We ran LAK on r2SCAN geometries on an O atom (bonded to 2 In, 1 Ga and 1 Zn; 3.27 Å from the defect) at an O vacancy (charge 0; the missing O was bonded to 2 In and 1 Zn; nearest metals In at 1.8 Å, In at 1.8 Å, Zn at 2.9 Å, Zn at 3.4 Å and Ga at 3.6 Å) in amorphous InGaZnO4 (remark: such values missed their lab check; a learned potential made the glass) and found that its quadrupole coupling C_Q of ¹⁷O is -3.31 MHz.